Crystal; Case; Functional; Remark; Minimum energy thermochemically required for the reaction at 0 K [eV]
the gas-phase dissociative electron attachment e⁻ + CuHF → CuF + H⁻; -; ωB97M-V//ωB97X-D3(BJ); not checked against measurements; 1.13
gas-phase ion-pair formation e⁻ + Ru(Me-amd)2(CO)2 → Ru(Me-amd)2(CO)⁻ (rearranged) + CO⁺ + e⁻; Me-amd: N,N'-dimethylacetamidinato; B2GP-PLYP-D3(BJ)//ωB97X-D3(BJ); not checked against measurements; 15.03
the gas-phase dissociative ionization e⁻ + Mo(NCMe)2 → Mo(NCMe)⁺ (rearranged) + MeCN + 2 e⁻; NCMe: acetonitrile; CCSD(T)//ωB97X-D3(BJ); not checked against measurements; 6.04
gas-phase dissociative ionization e⁻ + ZnCl2(NMe3) → ZnCl2 + NMe3⁺ + 2 e⁻; -; r2SCAN-D4//ωB97X-D3(BJ); not checked against measurements; 8.55
the gas-phase dissociative ionization e⁻ + CoCp2 → CoCp + Cp⁺ + 2 e⁻; -; ωB97M-V//ωB97X-D3(BJ); "not checked against measurements; a ground state's spin is unsure"; 11.83
OH⁻ formation from RuO₂(OH) by gas-phase DEA with loss of neutral RuO₂; -; B2GP-PLYP-D3(BJ)//ωB97X-D3(BJ); not checked against measurements; 1.60
gas-phase ion-pair formation e⁻ + Si(NHSiMe3) → Si⁻ + NHSiMe3⁺ (rearranged) + e⁻; -; CCSD(T)//ωB97X-D3(BJ); not checked against measurements; 8.87
gas-phase dissociative ionization e⁻ + TMDSO → CH3SiH(O)CH3 + SiHMe2⁺ + 2 e⁻; parent molecule: 1,1,3,3-tetramethyldisiloxane; CCSD(T)//ωB97X-D3(BJ); not checked against measurements; 12.60
gas-phase dissociative electron attachment e⁻ + SbH2(OEt) → SbH(OEt) + H⁻; -; B2GP-PLYP-D3(BJ)//ωB97X-D3(BJ); not checked against measurements; 2.16
PH(NH₂)⁺ formation from gas-phase PH₂(NH₂) (e⁻ + PH₂(NH₂) → PH(NH₂)⁺ + H + 2e⁻); -; ωB97M-V//ωB97X-D3(BJ); not checked against measurements; 10.47
ion-pair production in the gas phase (e + RhBr₄ → RhBr₃⁺ + Br⁻ + e); -; CCSD(T)//ωB97X-D3(BJ); "not checked against measurements; a ground state's spin is unsure"; 7.78
gas-phase electron-impact dissociative ionization CHClI₂ + e⁻ → H⁺ + CClI₂ + 2e⁻; -; ωB97M-V//ωB97X-D3(BJ); -; 17.35
the gas-phase dissociative electron attachment e⁻ + Ga(OH) → Ga + OH⁻; -; PBE0-D3(BJ)//ωB97X-D3(BJ); not checked against measurements; 2.96
gas-phase reaction e + SbH₂(NCO) → NCO⁺ + SbH₂ + 2e; -; CCSD(T)//ωB97X-D3(BJ); not checked against measurements; 14.88
gas-phase dissociative ionization e⁻ + ReO2Me → ReO2 + CH3⁺ + 2 e⁻; -; PBE0-D3(BJ)//ωB97X-D3(BJ); not checked against measurements; 13.32
the gas-phase dissociative ionization e⁻ + MoCl3I → MoCl3⁺ + I + 2 e⁻; -; B2GP-PLYP-D3(BJ)//ωB97X-D3(BJ); not checked against measurements; 11.22
gas-phase ion-pair process e⁻ + Nb(SH)₄ → Nb(SH)₃⁺ + SH⁻ + e⁻; -; PBE0-D3(BJ)//ωB97X-D3(BJ); not checked against measurements; 8.66
gas-phase dissociative ionization e⁻ + WCp(CO)(NO) → WCp(NO) + CO⁺ + 2 e⁻; -; r2SCAN-D4//ωB97X-D3(BJ); "not checked against measurements; the double hybrid and the other functionals disagree; a ground state's spin is unsure"; 16.53
the gas-phase ion-pair formation e⁻ + ZrCpH2 → ZrH2⁺ + Cp⁻ + e⁻; -; CCSD(T)//ωB97X-D3(BJ); not checked against measurements; 10.02
e + ScCl₂(SH) → SH + ScCl₂+ + 2e (dissociative ionization, gas phase); -; CCSD(T)//ωB97X-D3(BJ); not checked against measurements; 11.16
dissociative electron attachment to gas-phase NiCl₂(C₂H₄) yielding NiCl(C₂H₄)⁻ + Cl; -; ωB97M-V//ωB97X-D3(BJ); "not checked against measurements; unsure, as CCSD(T) disagrees; the double hybrid and the other functionals disagree"; 1.37
gas-phase dissociative electron attachment e⁻ + InF3(PMe3) → InF3⁻ + PMe3; -; r2SCAN-D4//ωB97X-D3(BJ); not checked against measurements; -0.88
the gas-phase dissociative electron attachment e⁻ + AlMe2(nPr) → AlMe(nPr)⁻ + CH3; -; CCSD(T)//ωB97X-D3(BJ); not checked against measurements; 2.48
gas-phase electron-impact dissociative ionization IrOBr₃ + e⁻ → Br⁺ + IrOBr₂ + 2e⁻; -; ωB97M-V//ωB97X-D3(BJ); not checked against measurements; 13.29